Calculated properties

orthorhombic Nb$_{2}$TaN$_{5}$ (Cmc2$_{1}$)
functional: PBE0+SOC
enthalpy of mixing ΔH$_{mix}$ from the Cmcm end members Ta$_{3}$N$_{5}$ and Nb$_{3}$N$_{5}$: 2.804 meV/atom